| Crystal | Symmetry | System | Method | Remark | Result |
|---|---|---|---|---|---|
| amorphous indium-zinc oxide (1:2 In:Zn) | - | In atom (bonded to 6 O; 2.99 Å from the defect) at interstitial H (charge +1; as a hydroxyl; nearest metals Zn at 2.3 Å, In at 2.7 Å, Zn at 2.8 Å, In at 2.9 Å and Zn at 3.0 Å) | HSE06 on r2SCAN geometries | such values missed their lab check, which had only other elements; a learned potential made the glass; includes a lasting rearrangement of the glass | ¹¹⁵In NQCC (C_Q) -306 MHz |
| hydroxylated α-Al2O3(1-102), with 4.1 terminal OH and 4.1 bridging OH per nm², after adsorbing 1.6 HCl per nm² | - | removal of one surface atom as H2O(g), surface area of 1.22 nm² per cell | HSE06//r2SCAN+rVV10 | not checked against measurements; an upper bound; the starting surface has a lower form | ΔE_removal at the most favorable site found, with any ligands drawn from the surface 1.56 eV |
| bond-breaking step that turns adsorbed AlHCl2 into adsorbed AlHCl plus chlorine adatom on Al/Ru-terminated RuAl(110) | - | - | harmonic transition-state theory on RPBE//rev-vdW-DF2 | - | 200 °C forward rate constant, log10(k/s⁻¹) 10.8; 300 °C forward rate constant, log10(k/s⁻¹) 11.2; 400 °C forward rate constant, log10(k/s⁻¹) 11.4; log10 of the reverse rate constant in s⁻¹ at 300 °C, per site at unit coverages 10.4; log10 of the reactive uptake coefficient per gas-surface collision at T = 300 °C 0.0 |
| HfZrO4 (hafnium zirconate) | Pc | Ta on the Hf site, polar orthorhombic phase, Hf and Zr in alternate (001) planes, charge -1, spin 1, about C1 symmetry, nucleus: O with 2 Zr at 2.12 to 2.25 Å, 1 Hf at 2.16 Å and 1 Ta at 2.17 Å, 2.17 Å from the atom with the most spin | r2SCAN on HSE06 geometries | - | quadrupolar coupling constant χ of oxygen-17 -1.73 MHz; spin-up minus spin-down electron count in the atom's Voronoi cell 0.075 electrons |
| amorphous phase of Hf2Si2O5N2 | - | reaction Hf-O + NH3 → Hf-NH2 + H-O of one molecule with one Hf-O bond, at one 1.89 Å bond picked as typical, with the attacked Hf bonded to 3 O and 2 N, and the leaving O to 1 Si and 1 Hf at an angle of 157° to the bond, in the product | r2SCAN+rVV10 | a learned potential made the glass; the attacked bond doesn't fully break | interatomic distance from the attacked Hf center to the leaving-group O 2.04 Å; Hf···N separation of the attacked centre and the guest molecule's N 2.10 Å; distance d(N–H) between the molecule's N and the H being transferred 3.48 Å; d(O_leaving–H_transferred) 1.03 Å |
| single Ru adatom on the Ta_0.75Mn_0.25 top layer of Ta(110) | - | - | r2SCAN+rVV10 | this method missed its lab check on metal adatoms; the clean slab's structure differs between functionals; the added element's arrangement is assumed | energy change on adsorbing an isolated atom on the surface (negative if bound) -6.679 eV |
| H3PO4-promoted Si–N hydrolysis of the silicon nitride model cluster SiF3-NHSiF3 in water | - | 3 extra explicit H2O, [etchant] = 1 M, associative alternative to the lowest pathway found | LC-ωPBE-D3(BJ)/SMD//B3LYP-D4 | this method missed its lab check; rough, as a constrained structure stands in for a saddle; ωB97M-V's Si-N barriers are far below those from measured etch rates | maximum Gibbs energy rise from the reactants or any minimum to a later transition state at 25 °C 33.1 kJ mol⁻¹ |
| Si(100)-(2×1):F with one F on each dimer atom | - | etch step (*Si)SiF3 + Br(g) → *Si• + SiBrF3(g) (Br• breaking the last Si-Si back bond; once the site has reacted with 2 F2), surface area of 1.18 nm² per cell | RPBE//r2SCAN+rVV10 | r2SCAN+rVV10 missed its lab check on barriers; a barrierless path may exist; its electronic state is in doubt; semilocal DFT tends to lower or remove radicals' barriers | reverse barrier height referenced to the adsorbed products 2.57 eV; overall barrier including desorption (largest rise from any state to a later one) 0.41 eV |